Computed values

According to OFR2, Mg4Pt3AuAlGa in P1 has an enthalpy of formation of -0.72 eV/atom.
According to optPBE-vdW, Hg3STe2 in Cmc21 has an enthalpy of formation of -0.08 eV/atom.
At the r2SCAN+rVV10 level, Cs2KInI4 in P2/m shows an enthalpy of formation of -1.61 eV/atom.
According to r2SCAN, HfPdCuGe2 in I-4m2 has an enthalpy of formation of -0.37 eV/atom.
According to PET-OMat-S+D3(BJ) (machine-learned potential), TaMnCoAl in F-43m has an enthalpy of formation of -0.43 eV/atom.
At the HSE06 level, ScPt2Si2 in I4/mmm shows an enthalpy of formation of -1.03 eV/atom.
According to PET-OMat-S (machine-learned potential), NaCaLuH6 in P-6 has an enthalpy of formation of -0.53 eV/atom.
According to WC, BaMg2Sb2O8 in R-3 (remark: doubtful: it includes the strain energy of another functional's geometry) has an enthalpy of formation of -1.96 eV/atom.
According to PBEsol, Ti2ZrC in C2/m has an enthalpy of formation of -0.50 eV/atom.
According to optB88-vdW, KLaTe2 in R-3m has an enthalpy of formation of -1.61 eV/atom.
According to PET-OMAD-S (machine-learned potential), Zr3CN2 in P-62m has an enthalpy of formation of -1.11 eV/atom.
According to r2SCAN, Pd4Ga in Cmmm has an enthalpy of formation of -0.33 eV/atom.
According to r2SCAN, PbO2 in Pnma has an enthalpy of formation of -0.90 eV/atom. In the lab, PbO2 (plattnerite, P42/mnm) shows a formation enthalpy of -277.4 kJ/mol (298.15 K).
At the HSE06 level, In4Ga3P3As4 in R3m shows an enthalpy of formation of -0.37 eV/atom.
At the PBEsol level, Cu2ZnHfSe4 in I-4 shows an enthalpy of formation of -0.57 eV/atom.
At the LDA level, AgCu2Pt in I-4m2 shows an enthalpy of formation of 0.00 eV/atom.